Simulation summary

La2ScN3 in C2/m was studied in DFT (r2SCAN), where its heat of formation equals -1.7 eV/atom.

Within hybrid DFT (HSE06), As$_2$Te$_3$ (arsenic telluride) in Cmc2$_1$, #36 is found to have a calculated minimum direct band gap of 1.88 eV. As measured, As2Te3 (C2/m) has a band gap of 1.0 eV (298 K).

Within r²SCAN+rVV10, Au$_2$SbO$_3$ in P$\bar{3}$1m, #162 is found to have a heat of formation of -0.7 eV/atom.

Within r²SCAN+U, orthorhombic CsFeO$_2$ is found to have an energy lowering from the trial's own spin structure to the most stable one found, whether collinear or non-collinear of 0.0 meV per magnetic atom, a noncollinear stabilization energy with the crystal structure held fixed of 0.0 meV per magnetic atom, an E(lowest collinear) − E(noncollinear) of 0.0 meV per magnetic atom, an energy gain of noncoplanar order over the lowest coplanar or collinear state of 0.0 meV per magnetic atom, a stabilisation of the most favourable collinear or non-collinear magnetic structure with respect to FM of 344 meV per magnetic atom and a μ₀M (noncollinearity allowed) of 0.00 T.